Calculated properties

| formula | symmetry | system | functional | remark | result |
|---|---|---|---|---|---|
| Na2PtH6 (110) | Fm-3m | 5.1 Å thick layer | HSE06@PBE | - | calculated band gap E_g 5.15 eV |
| HfSnS4 (110) | Imma | 5.1 Å thick layer | PBEsol | - | nearest-neighbor distance averaged over all atoms 2.399 Å; film thickness t from the outermost nuclear positions 3.488 Å; shortest nearest-neighbor distance 2.367 Å |
| RbLaO2 (11-20) | R-3m | 3.8 Å thick layer | PBE | - | ionization potential 3.35 eV |
| alpha-CsSO2F (010) | Pnma | 9.5 Å thick layer | PBEsol | - | calculated band gap E_g 4.05 eV |
| Ti8C5 | R-3m | V_C^0 (site 2 of 3), supercell of 26 atoms, under titanium-rich conditions | PBE | doubtful: it includes the strain energy of another functional's geometry | formation energy -0.27 eV |
| NbMoS4 | Cm | - | PBE | doubtful: it includes the strain energy of another functional's geometry | ΔH_f -0.95 eV/atom |
| Ga4TeSe3 | P3m1 | V_Se^0 (site 2 of 3), 32-atom supercell | r²SCAN+D3(BJ) | - | calculated E_LUMO − E_HOMO 0.419 eV |
| Rb2CrF6 | Fm-3m | - | PBEsol | - | net magnetization 0.22 μ_B/atom |